Calculations on In2Ga2Al3As7 in R3m with PBEsol yield a C33 of 130.9 GPa, a C44 of 31.41 GPa, a Poisson's ratio (Hill) of 0.270, a calculated Vickers hardness (empirical relation) of 5.382 GPa, a longitudinal sound speed in the polycrystalline material of 4.872 km s⁻¹ and a polycrystalline transverse sound velocity of 2.735 km s⁻¹. Calculations on CaZn2In in P4/mmm with PBEsol yield a C33 of 73.04 GPa, a C44 of 34.43 GPa, a free-carrier plasma energy averaged over all directions of 7.516 eV, a Drude plasma frequency for light polarized in the basal plane of 6.980 eV, an unscreened plasma frequency along c of 8.486 eV and a directionally averaged resistivity–mean free path product of 8.354 10⁻¹⁶ Ω m². With PBEsol, we obtain for the barium palladium lead silicide BaPdPbSi2 in #107 a C33 of 114.3 GPa, a C44 of 38.84 GPa, a Poisson's ratio (Hill) of 0.293, a longitudinal sound speed in the polycrystalline material of 4.033 km s⁻¹, a polycrystalline transverse sound velocity of 2.181 km s⁻¹ and a Debye temperature from elastic wave velocities of 256.2 K. Calculations on NbAg3 intermetallic in #129 with PBEsol yield a C33 of 183.5 GPa, a C44 of 58.12 GPa and a Poisson's ratio (Hill) of 0.387. With rVV10, we obtain for ordered ReSSe0.5Te0.5 in #156 a C33 of 58.01 GPa, a C44 of 8.13 GPa and a Poisson's ratio (Hill) of 0.300. Calculations on CaTi2Ir2 intermetallic in #139 with PBEsol yield a C33 of 220.3 GPa, a C44 of 37.66 GPa, a Poisson's ratio (Hill) of 0.380, a longitudinal sound speed in the polycrystalline material of 4.526 km s⁻¹, a polycrystalline transverse sound velocity of 1.992 km s⁻¹ and a Debye temperature from elastic wave velocities of 250.9 K. With PBEsol, we obtain for LaPtAl3 in I4mm a C33 of 162.1 GPa, a C44 of 49.05 GPa, a free-carrier plasma energy averaged over all directions of 4.244 eV, a Drude plasma frequency for light polarized in the basal plane of 4.399 eV, an unscreened plasma frequency along c of 3.917 eV and a directionally averaged resistivity–mean free path product of 14.96 10⁻¹⁶ Ω m². Calculations on Nb3Cu2 intermetallic in #139 with PBEsol yield a C33 of 299.2 GPa, a C44 of 59.02 GPa, a free-carrier plasma energy averaged over all directions of 5.091 eV, a Drude plasma frequency for light polarized in the basal plane of 5.346 eV, a directionally averaged resistivity–mean free path product of 9.906 10⁻¹⁶ Ω m² and a ρ_0λ within the basal plane of 8.652 10⁻¹⁶ Ω m². With optB88-vdW, we obtain for HfSnSe3Te in #156 a C33 of 33.02 GPa, a C44 of 8.24 GPa and a Poisson's ratio (Hill) of 0.265. With PBEsol, we obtain for the tantalum tungsten molybdenum arsenide TaWMoAs3 in #146 a C33 of 398.1 GPa, a C44 of 176.9 GPa, a free-carrier plasma energy averaged over all directions of 4.475 eV, a Drude plasma frequency for light polarized in the basal plane of 3.896 eV, an unscreened plasma frequency along c of 5.453 eV and a directionally averaged resistivity–mean free path product of 11.83 10⁻¹⁶ Ω m². Calculations on Zr3Rh2In3 in P-62m with PBEsol yield a C33 of 182.2 GPa, a C44 of 70.98 GPa, a Poisson's ratio (Hill) of 0.297, a longitudinal sound speed in the polycrystalline material of 4.931 km s⁻¹, a polycrystalline transverse sound velocity of 2.649 km s⁻¹ and a Debye temperature from elastic wave velocities of 327.0 K. With rVV10, we obtain for Pt3S2Se2Te2 in P3m1 a C33 of 44.98 GPa, a C44 of 25.60 GPa and a Poisson's ratio (Hill) of 0.277. With HSE06, we obtain for the strontium nickel bromide SrNiBr6 in #166 (remark: doubtful: it relaxed to a cell whose proportions differ from the given one's by over 8%) a C33 of 48.52 GPa, a C44 of 3.52 GPa, a Poisson's ratio (Hill) of 0.276, a longitudinal sound speed in the polycrystalline material of 1.570 km s⁻¹, a polycrystalline transverse sound velocity of 0.873 km s⁻¹ and a Debye temperature from elastic wave velocities of 88.73 K. Calculations on VWGe2Si2 in #99 with PBEsol yield a C33 of 386.6 GPa, a C44 of 187.1 GPa, a free-carrier plasma energy averaged over all directions of 3.360 eV, a Drude plasma frequency for light polarized in the basal plane of 3.885 eV, an unscreened plasma frequency along c of 1.922 eV and a directionally averaged resistivity–mean free path product of 20.02 10⁻¹⁶ Ω m². With LDA, we obtain for CsSbCl6 in #148 a C33 of 44.18 GPa, a C44 of 6.45 GPa, a Poisson's ratio (Hill) of 0.297, a longitudinal sound speed in the polycrystalline material of 2.969 km s⁻¹, a polycrystalline transverse sound velocity of 1.594 km s⁻¹ and a Debye temperature from elastic wave velocities of 177.4 K. Calculations on the barium tin vanadium oxide BaSnV2O8 in #164 with BEEF-vdW yield a C33 of 83.82 GPa, a C44 of 24.27 GPa, a Poisson's ratio (Hill) of 0.314, a longitudinal sound speed in the polycrystalline material of 5.039 km s⁻¹, a polycrystalline transverse sound velocity of 2.627 km s⁻¹ and a Debye temperature from elastic wave velocities of 339.3 K.